First-principles data

formula	space group	case	method	remark	result
NaTiSe2	R-3m	-	PBEsol	-	N(E) within ~0.2 eV of EF 0.571 states/eV per atom; mean carrier speed at the Fermi energy 2.868 10⁵ m/s; spin polarisation near the Fermi level 22.11 %; largest atomic spin magnetic moment 0.390 μB; direction-averaged ωp 2.697 eV; ħω_p,ab 3.234 eV
NaCl-type zirconium monoboride	Fm3̄m	lattice parameters set to ZrC values	TPSS	-	N(E) within ~0.2 eV of EF 0.522 states/eV per atom; mean carrier speed at the Fermi energy 6.896 10⁵ m/s
ordered Hf₀.₂₅Zr₀.₇₅N	P4/mmm	-	WC	-	N(E) within ~0.2 eV of EF 0.305 states/eV per atom
rock salt titanium(IV) carbide	Fm3̄m	-1.2% equibiaxial strain in (001)	r²SCAN	-	N(E) within ~0.2 eV of EF 0.129 states/eV per atom; direction-averaged ωp 3.816 eV; ħω_p,ab 3.832 eV; bare c-axis plasma frequency ωp,c 3.785 eV; direction-averaged resistivity scaling figure of merit (ρ0λ) 23.43 10⁻¹⁶ Ω m²; basal-plane ρλ 23.27 10⁻¹⁶ Ω m²
CrB-type nickel monoboride	-	+3% equibiaxial strain in (001)	WC	-	N(E) within ~0.2 eV of EF 0.306 states/eV per atom; mean carrier speed at the Fermi energy 4.346 10⁵ m/s; ΔE vs. the undeformed cell 17.49 meV/atom; mean in-plane stress (negative in compression) 11.29 GPa
RuCoSi₂	P4/mmm	-	AM05	-	N(E) within ~0.2 eV of EF 0.450 states/eV per atom; mean carrier speed at the Fermi energy 3.912 10⁵ m/s
cubic Laves phase CaPt₂	-	-	r²SCAN	-	N(E) within ~0.2 eV of EF 0.652 states/eV per atom
TaMo₃	Cmmm	-	LAK	-	N(E) within ~0.2 eV of EF 0.446 states/eV per atom; mean carrier speed at the Fermi energy 6.936 10⁵ m/s
NaCdSi	P4/nmm	-	LDA	-	N(E) within ~0.2 eV of EF 0.377 states/eV per atom
nickel monoaluminide (NiAl)	P4/mmm	lattice parameters set to TiAl values	PW91	-	N(E) within ~0.2 eV of EF 0.659 states/eV per atom; mean carrier speed at the Fermi energy 4.585 10⁵ m/s; largest atomic spin magnetic moment 0.000 μB
kotulskite (PdTe)	P63/mmc	-2.4% uniaxial strain along [0001]	PBEsol	-	N(E) within ~0.2 eV of EF 0.497 states/eV per atom; mean carrier speed at the Fermi energy 6.138 10⁵ m/s; direction-averaged ωp 6.218 eV; ħω_p,ab 5.728 eV; bare c-axis plasma frequency ωp,c 7.098 eV; direction-averaged resistivity scaling figure of merit (ρ0λ) 9.276 10⁻¹⁶ Ω m²
Ti₂RuCu	P4mm	-	PBE	doubtful: the average over energy may be far from the value at the Fermi level itself, and can even change the other way	N(E) within ~0.2 eV of EF 0.919 states/eV per atom
yttrium hypocarbide (Y₂C)	R3̄m	+3% equibiaxial strain in (0001)	PBEsol	-	N(E) within ~0.2 eV of EF 1.026 states/eV per atom; mean carrier speed at the Fermi energy 1.991 10⁵ m/s; direction-averaged ωp 2.282 eV; ħω_p,ab 2.583 eV; bare c-axis plasma frequency ωp,c 1.509 eV; direction-averaged resistivity scaling figure of merit (ρ0λ) 18.98 10⁻¹⁶ Ω m²
NbC	P-6m2	on the lattice of NbN	PBE+rVV10L	-	N(E) within ~0.2 eV of EF 0.733 states/eV per atom; mean carrier speed at the Fermi energy 4.049 10⁵ m/s; direction-averaged ωp 5.770 eV; ħω_p,ab 5.791 eV; bare c-axis plasma frequency ωp,c 5.728 eV; direction-averaged resistivity scaling figure of merit (ρ0λ) 6.790 10⁻¹⁶ Ω m²
AlB2-type yttrium diboride	-	-	r²SCAN	-	N(E) within ~0.2 eV of EF 0.286 states/eV per atom; mean carrier speed at the Fermi energy 6.496 10⁵ m/s; Hill-averaged Young's modulus 359.4 GPa; elastic tensor component C11 367.7 GPa; elastic tensor component C12 49.13 GPa; elastic tensor component C13 79.06 GPa
NaAg₂	Fd3̄m	+1.5% equibiaxial strain in (001)	LDA (VWN)	-	N(E) within ~0.2 eV of EF 0.274 states/eV per atom